First-principles data

Crystal  Symmetry  Functional  Result
LuVB4  Cmmm  PBE  net magnetic moment μ 0.0 μ_B/atom
hexagonal Ru2ZrScGe2  #189  PBE  ΔE_f -0.8 eV atom⁻¹
orthorhombic PbICl  #62  DD-RSH-CAM with spin-orbit coupling  computed DD-RSH-CAM direct–fundamental gap difference E_g,dir − E_g 0.04 eV
SrC2O2N2  P21/c  HSE06  computed band gap E_g 3.7 eV
tetragonal Ni2SmGe2  #139  PBE  ΔE_f -0.7 eV atom⁻¹
CsH2AsO4  Fdd2  r²SCAN  ΔE_f -1.5 eV atom⁻¹
orthorhombic Al6Co2Ce  #51  r²SCAN  net magnetic moment μ 0.0 μ_B/atom
monoclinic Al3PS3  #9  HSE06  computed band gap E_g 3.0 eV